DFT results

DFT-HSE06 gives P1 Pt3 Y1 [P4mm, tetragonal] (remark: doubtful: it includes the strain energy of another functional's geometry) an E_f of -1.19 eV atom⁻¹.
DFT-PBEsol gives HfRuRhGa [F-43m] (+1.5% biaxial strain in the (001) plane) a minimum optical phonon frequency ω_min at the Γ point (imaginary modes negative) of 163.5 cm-1.
AM05 gives Ba1 Cl3 S3 Sr2 Tl3 [Cm, monoclinic] (+2% biaxial strain in the (001) plane, other dimensions held) a calculated band gap E_g of 2.56 eV.
DFT-PBEsol gives Au3In [Pmm2] an e-ph coupling constant of 0.452 and a mean free path of electrons at 300 K of 10.32 nm.